Calculated properties

Formula	System	Method	Remark	Isotropic ⁶⁷Zn hyperfine coupling [MHz]	Principal ⁶⁷Zn hyperfine value (smallest in size) [MHz]	Principal ⁶⁷Zn hyperfine value (middle in size) [MHz]	Principal ⁶⁷Zn hyperfine value (largest in size) [MHz]
a-InGaZnO4 (low density, 5.24 g/cc)	Zn atom (neighbours O at 1.90, 1.95, 2.03 and 2.30 Å; H at 1.76 Å; nearest metal Ga at 2.90 Å; 1.76 Å from the defect) at interstitial H (charge 0; as H on metal; nearest metals Zn at 1.8 Å, In at 2.7 Å, In at 3.0 Å, Zn at 3.4 Å and Zn at 3.5 Å)	r2SCAN	a learned potential made the glass; the isotropic part lacks core polarization; this form is never the stable one in HSE06	-38.7	-13.5	-44.8	-58.0